{"formula": "3C-SiC", "case": "H_C, q = +3", "xc": "r2SCAN", "H displacement from the ideal lattice site [Å]": 0.28}